Simulation summary

Compound & System & Functional & Remark & Reaction energy before product desorption, relative to the separated reactants [eV] \\
\hline
O-precovered Mo(110) (θ = 0.5 ML, threefold hollows, 2×1 structure) & reaction RuCp2 → C10H9Ru* + H* (by C-H scission, with the H going to the surface's O; RuCp2 = bis(cyclopentadienyl)ruthenium), 1.12 nm² supercell & RPBE//r²SCAN+rVV10 & not checked against measurements & 1.20 \\